Calculated properties

Compound	System	Functional	Remark	Result
O_i near SiO2/4H-SiC on the polar (0001) and (0001̄) faces (model 3)	4H-SiC (0001) Si-face/SiO2, interface 1, 5.6 Å into the 4H-SiC, charge +2 bonded to 1 C and 2 Si, charge -2 bonded to 4 Si	HSE	one site in one model; its depth differs with its charge	M_tot (spin) for charge state +2 0.00 Bohr magnetons; shortest bond length of the O atom, to C, charge state +2 1.320 Å; IAO partial charge on O (charge state +2) -0.50 e
N_O defect near the interface between amorphous SiO2 and the amorphous InGaZnO4 beneath it	a-InGaZnO4 side, 0.8 Å from interface 1, local coordination 1 Ga + 1 In + 1 Si	HSE	one site in one model	M_tot (spin) for charge state +1 0.00 Bohr magnetons; shortest bond length of the N atom, to O, charge state +1 1.515 Å; IAO partial charge on N (charge state +1) -0.60 e
interstitial H near the interface of amorphous Al2O3 on bixbyite In2O3(001)	2.6 Å into the bixbyite In2O3 from interface 2, bonded to 1 O at charge +1, bonded to 1 Al + 1 In at charge -1	HSE	one site in one model; its depth differs with its charge	M_tot (spin) for charge state -1 0.00 Bohr magnetons; shortest bond length of the H atom, to Al, charge state -1 1.791 Å; IAO partial charge on H (charge state -1) -0.23 e
W on Si's site near the interface of Si4O5N2 on Si(001)	1.4 Å into the amorphous Si4O5N2 from interface 2, at a site bonded to 1 N + 3 O	HSE	one site in one model; its rebonding leaves an atom further out short of a bond	M_tot (spin) for charge state -1 1 Bohr magnetons; shortest bond length of the W atom, to O, charge state -1 1.808 Å; IAO partial charge on W (charge state -1) 1.52 e; Hirshfeld spin on the main spin-bearing atom, W, q = -1 0.76 Bohr magnetons
regular Si atom (as a self-trapping site) near the interface of HfO2/SiO2 on Si(110)	within the amorphous SiO2 layer, 2.4 Å from its boundary with the upper (110) face of Si (interface 1), bonded neighbors of the site: 4 O	HSE	one site in one model	M_tot (spin) for charge state 0 0.00 Bohr magnetons
regular Ge-Ge bond with an added N atom near the GeO2/Ge(001) interface	1.1 angstroms inside the germanium from interface 1	HSE	one site in one model	M_tot (spin) for charge state 0 1 Bohr magnetons; shortest bond length of the N atom, to Ge, charge state 0 1.860 Å; IAO partial charge on N (charge state 0) -0.91 e; Hirshfeld spin on the main spin-bearing atom, Ge, q = 0 0.41 Bohr magnetons
near-interface Si dangling bond (three O neighbours) with an extra Br, SiO2 on Si(110)	distance from interface 2 into the amorphous SiO2: 4.3 Å	HSE	one site in one model	M_tot (spin) for charge state 0 0.00 Bohr magnetons; shortest bond length of the Br atom, to Si, charge state 0 2.156 Å; IAO partial charge on Br (charge state 0) -0.20 e
H_i near the HfO2/GaN(0001) interface	in a-HfO2, 1.0 Å from interface 1 with the Ga face (0001) of GaN, relaxed with 1 O bond(s) at charge +1 and 2 Hf bond(s) at charge -1	HSE	one site in one model	M_tot (spin) for charge state -1 0.00 Bohr magnetons; shortest bond length of the H atom, to Hf, charge state -1 1.890 Å; IAO partial charge on H (charge state -1) -0.24 e
intralayer interstitial Fe in free-standing monolayer PtSe2 (1T phase)	-	HSE	such sites, shapes and spins missed their lab check	net magnetic moment from spin at q = +1 5 Bohr magnetons; d_min(Fe–Se) in charge state +1 2.40 Å; atomic charge of Fe by Bader partitioning, total charge +1 1.16 e; d_min(Fe–Pt) in charge state 0 2.39 Å; atomic charge of Fe by Bader partitioning, total charge 0 1.17 e; net magnetic moment from spin at q = -1 3 Bohr magnetons
In_Al defect near the interface between amorphous Al2O3 and the amorphous InGa3Zn2O8 beneath it	1.3 Å from interface 2 in a-Al2O3, coordinated by 4 O	HSE	one site in one model	M_tot (spin) for charge state 0 0.00 Bohr magnetons; shortest bond length of the In atom, to O, charge state 0 1.990 Å; IAO partial charge on In (charge state 0) 1.25 e
one H2 molecule on free-standing graphene with a trivacancy	in the physisorbed state	HSE06-D3(BJ) on r2SCAN+rVV10 geometries	the molecule can also react with the sheet	net spin magnetic moment μ_s 1 Bohr magnetons
a Ge vacancy near the interface of SiO2 on Si0.75Ge0.25(110) strained to Si	4.6 Å into the Si0.75Ge0.25 from interface 2, at a site bonded to 4 Si	HSE	one site in one model	M_tot (spin) for charge state 0 0.00 Bohr magnetons; d(Si–Si), shortest across the vacancy in the 0 charge state 2.67 Å
one H atom on free-standing monolayer h-BN with a four-atom hole (one N and its three neighbours) whose 6 rim atoms each carry one H	position: landing site	HSE06-D3(BJ) on r2SCAN+rVV10 geometries	-	net spin magnetic moment μ_s 1 Bohr magnetons; computed occupied–unoccupied gap at the Brillouin-zone centre (74-atom periodic sheet) 3.78 eV
interstitial O near the interface of amorphous HfO2 on amorphous InGaZnO4	0.7 Å into the amorphous InGaZnO4 from interface 2, bonded to 1 Hf + 1 In + 1 O at charge +1, bonded to 2 Hf + 1 In at charge -2	HSE	one site in one model	M_tot (spin) for charge state -1 1 Bohr magnetons; shortest bond length of the O atom, to In, charge state -1 2.129 Å; IAO partial charge on O (charge state -1) -0.62 e; Hirshfeld spin on the main spin-bearing atom, O, q = -1 0.50 Bohr magnetons
V_O + Cl near the interface of o-HfO2(100) on amorphous SiO2	depth into orthorhombic HfO2 from interface 1: 0.7 Å	HSE	one site in one model	M_tot (spin) for charge state 0 1 Bohr magnetons; shortest bond length of the Cl atom, to Hf, charge state 0 2.413 Å; IAO partial charge on Cl (charge state 0) -0.15 e; Hirshfeld spin on the main spin-bearing atom, Hf, q = 0 0.30 Bohr magnetons
a Ge dangling bond (backed by two Si and one Ge) with N in place of the Ge near the interface of SiO2 on relaxed Si0.5Ge0.5(001)	0.5 Å into the Si0.5Ge0.5 from interface 2	HSE	one site in one model	M_tot (spin) for charge state -2 0.00 Bohr magnetons; shortest bond length of the N atom, to Si, charge state -2 1.639 Å; IAO partial charge on N (charge state -2) -1.13 e
Ga vacancy near the Al2O3/As-terminated In0.5Ga0.5As(001) interface	interface 1, upper (001) surface of In0.5Ga0.5As, As-terminated, adjoining Al2O3: site 2.4 Å within In0.5Ga0.5As, bonded to 4 As	HSE	one site in one model	M_tot (spin) for charge state 0 1 Bohr magnetons; d(As–As), shortest across the vacancy in the 0 charge state 2.47 Å; Hirshfeld spin on the main spin-bearing atom, As, q = 0 0.60 Bohr magnetons
near-interface V_Ga-H defect at Si3N4 on the polar faces of Al0.25Ga0.75N	in the Al0.25Ga0.75N layer, 3.2 Å from its metal-polar (0001) boundary with Si3N4 (interface 1)	HSE	one site in one model; the defect moves or rebonds away from this site	M_tot (spin) for charge state +2 0.00 Bohr magnetons; shortest bond length of the H atom, to N, charge state +2 1.023 Å; IAO partial charge on H (charge state +2) 0.29 e
near-interface V_N–F defect in the Al2O3/GaN(0001) stack	0.9 Å from the Al2O3/N-face GaN(000-1) interface (interface 2), on the GaN side	HSE	one site in one model	M_tot (spin) for charge state 0 0.00 Bohr magnetons; shortest bond length of the F atom, to Al, charge state 0 1.799 Å; IAO partial charge on F (charge state 0) -0.48 e
oxygen vacancy near the a-SiO2/β-Ga2O3(-201) interface	3.7 Å into the β-Ga2O3 layer from interface 1, site with 3 gallium neighbours	HSE	one site in one model	M_tot (spin) for charge state +1 1 Bohr magnetons; d(Ga–Ga), shortest across the vacancy in the +1 charge state 2.91 Å; Hirshfeld spin on the main spin-bearing atom, Ga, q = +1 0.31 Bohr magnetons
O vacancy with added H near the amorphous ZrO2/amorphous Al2O3 interface	distance from interface 1 into the amorphous Al2O3: 0.1 Å	HSE	one site in one model	M_tot (spin) for charge state -1 0.00 Bohr magnetons; shortest bond length of the H atom, to Zr, charge state -1 1.957 Å; IAO partial charge on H (charge state -1) -0.25 e
Zn_Hf defect near the interface between amorphous HfO2 and the amorphous In3GaZn2O8 beneath it	5.4 Å from interface 1 in a-HfO2, coordinated by 6 O	HSE	one site in one model	M_tot (spin) for charge state -2 0.00 Bohr magnetons; shortest bond length of the Zn atom, to O, charge state -2 1.897 Å; IAO partial charge on Zn (charge state -2) 1.52 e
missing O atom near the interface of a HfO2 film on GaAs(110)	4.2 Å into amorphous HfO2 from interface 1, the upper GaAs(110) face against HfO2, site bonded to 4 Hf	HSE	one site in one model; the defect moves or rebonds away from this site	M_tot (spin) for charge state +2 0.00 Bohr magnetons; d(Hf–Hf), shortest across the vacancy in the +2 charge state 3.31 Å